DFT results

A Sb atom (in H2Sb; bonded to 2 H, and to 3 Cu of the surface) of reacted SbH3 (split into H2Sb (on Cu) and H (on Cu)) on pristine Cu(111) (coverage 1.14 per nm²) was studied in r²SCAN+rVV10 (remark: other products may be lower), where its shortest bond length Sb-H equals 1.84 Å, its longest bond length Sb-H equals 1.87 Å, its shortest bond length Sb-Cu (to the surface) equals 2.55 Å, its longest bond length Sb-Cu (to the surface) equals 2.71 Å and its height above the adsorbate-free surface's top heavy atom equals 2.2 Å.